| Crystal | Symmetry | Functional | Remark | Result |
|---|---|---|---|---|
| NaMnFeO₃ | P3m1 | r2SCAN+U | - | heat of formation -1.81 eV/atom |
| MnTiCl₄ | P2/m | r2SCAN+U+rVV10 | the magnetic order is undecided | maximum local magnetic moment 4.48 μ_B; net magnetization 0.00 T; E(lowest non-FM order) − E(FM) -18 meV per magnetic atom |